Calculations on a Cd(Sn) center in rutile SnO2 (space group P42/mnm, #136) with DFT-r2SCAN (remark: the spin is unsure) yield a unpaired electrons (charge 0) of 2, a unpaired electrons (charge -1) of 1, a unpaired electrons (charge -2) of 0.0, a local moment on the Cd atom (charge 0, in its PAW sphere) of 0.23 μB and a local moment on the Cd atom (charge -1, in its PAW sphere) of 0.14 μB. Calculations on an As(i) center in rhombohedral MoS2 with r²SCAN+rVV10 (remark: the spin is unsure; a lower state may be missing) yield a unpaired electrons (charge +3) of 0.0, a unpaired electrons (charge +2) of 1, a unpaired electrons (charge -1) of 0.0 and a local moment on the As atom (charge +2, in its PAW sphere) of 0.19 μB. Calculations on an As(F) center in CaF2 (space group Fm-3m, #225) with DFT-r2SCAN yield a unpaired electrons (charge -2) of 0.0, a local moment on the As atom (charge +3, in its PAW sphere) of 0.41 μB, a local moment on the As atom (charge +1, in its PAW sphere) of 0.41 μB and a local moment on the As atom (charge -1, in its PAW sphere) of 0.39 μB. With DFT-r2SCAN, we obtain for a C(Hf) center in ferroelectric orthorhombic HfO2 (remark: the spin is unsure) a unpaired electrons (charge +4) of 0.0, a unpaired electrons (charge +3) of 1, a unpaired electrons (charge +1) of 1, a unpaired electrons (charge 0) of 0.0, a unpaired electrons (charge -2) of 0.0 and a unpaired electrons (charge -3) of 1. With DFT-r2SCAN, we obtain for a Hf(Al) center in Al7BN8 (space group Cm, #8) (chemically ordered alloy, 4b site, 4 N neighbors, mean bond length 1.90 Å) (remark: a lower state may be missing; the spin is unsure) a unpaired electrons (charge +1) of 0.0, a unpaired electrons (charge 0) of 1, a unpaired electrons (charge -1) of 0.0 and a local moment on the Hf atom (charge 0, in its PAW sphere) of 0.23 μB. Calculations on a Sc(Si) center in 4H-SiC (space group P63mc, #186) (at the 2a Wyckoff position with 4 C nearest neighbours, average distance 1.88 Å) with DFT-r2SCAN yield a unpaired electrons (charge 0) of 1 and a unpaired electrons (charge -1) of 0.0. With DFT-r2SCAN, we obtain for Pt on Si's site in diamond cubic Si (space group Fd-3m) (remark: the spin is unsure) a unpaired electrons (charge +2) of 0.0, a unpaired electrons (charge +1) of 1, a unpaired electrons (charge 0) of 0.0, a unpaired electrons (charge -1) of 1, a local moment on the Pt atom (charge +1, in its PAW sphere) of 0.18 μB and a local moment on the Pt atom (charge -1, in its PAW sphere) of 0.20 μB. Calculations on Ag on C's site in C (space group Fd-3m) with DFT-r2SCAN (remark: the spin is unsure) yield a unpaired electrons (charge +2) of 1, a unpaired electrons (charge 0) of 3, a unpaired electrons (charge -1) of 2, a unpaired electrons (charge -2) of 1, a local moment on the Ag atom (charge +2, in its PAW sphere) of 0.21 μB and a local moment on the Ag atom (charge 0, in its PAW sphere) of 0.68 μB. Calculations on a Sb(Mg) center in rocksalt MgO with DFT-r2SCAN yield a unpaired electrons (charge +3) of 0.0, a unpaired electrons (charge +1) of 0.0, a unpaired electrons (charge 0) of 1, a unpaired electrons (charge -1) of 0.0 and a local moment on the Sb atom (charge 0, in its PAW sphere) of 0.26 μB. Calculations on a Co(i) center in greenockite (CdS) with r²SCAN+rVV10 (remark: a lower state may be missing) yield a unpaired electrons (charge +2) of 3, a unpaired electrons (charge +1) of 2, a local moment on the Co atom (charge +2, in its PAW sphere) of 2.36 μB and a local moment on the Co atom (charge +1, in its PAW sphere) of 1.87 μB. Calculations on a Ge(As) center in cubic InAs (space group F-43m, #216) with r²SCAN+rVV10 yield a unpaired electrons (charge 0) of 1, a unpaired electrons (charge -1) of 0.0 and a local moment on the Ge atom (charge 0, in its PAW sphere) of 0.08 μB. With DFT-r2SCAN, we obtain for a W(i) center in zincblende AlAs (space group F-43m, #216) (remark: the spin is unsure; a lower state may be missing) a unpaired electrons (charge +3) of 3, a unpaired electrons (charge +2) of 2, a unpaired electrons (charge +1) of 1, a unpaired electrons (charge 0) of 0.0, a local moment on the W atom (charge +3, in its PAW sphere) of 2.04 μB and a local moment on the W atom (charge +2, in its PAW sphere) of 1.36 μB. With DFT-r2SCAN, we obtain for Br on Si's site in FeSi-type RuSi (space group P213) a unpaired electrons (charge +1) of 0.0, a unpaired electrons (charge 0) of 1 and a local moment on the Br atom (charge 0, in its PAW sphere) of 0.01 μB. With r²SCAN+rVV10, we obtain for a Hf(W) center in 2H-WSe2 (space group P63/mmc, #194) (remark: the spin is unsure) a unpaired electrons (charge -1) of 1, a unpaired electrons (charge -2) of 0.0 and a local moment on the Hf atom (charge -1, in its PAW sphere) of 0.09 μB. Calculations on a Pt(Zr) center in polar orthorhombic ZrO2 with DFT-r2SCAN (remark: the spin is unsure) yield a unpaired electrons (charge +2) of 2, a unpaired electrons (charge +1) of 1, a unpaired electrons (charge 0) of 0.0, a unpaired electrons (charge -1) of 1, a unpaired electrons (charge -2) of 0.0 and a unpaired electrons (charge -4) of 0.0. With DFT-r2SCAN, we obtain for a Ce(Al) center in alpha-Al2O3 a unpaired electrons (charge +1) of 0.0, a unpaired electrons (charge 0) of 1 and a local moment on the Ce atom (charge 0, in its PAW sphere) of 0.96 μB.